Simulation summary

| compound | symmetry | theory | elastic stiffness constant C<sub>44</sub> [GPa] | maximum phonon frequency at Γ (simulation cell) [1/cm] | ν<sub>H</sub> | longitudinal wave speed c<sub>L</sub> in a polycrystal [km/s] | v<sub>t</sub> (polycrystal) [km/s] | elastic-constant Debye temperature T<sub>D</sub> [K] |
|---|---|---|---|---|---|---|---|---|
| MgCdZn<sub>2</sub>S<sub>4</sub> | No. 121 | CAM-B3LYP | 39.73 | 367.8 | 0.315 | 5.363 | 2.788 | 331.6 |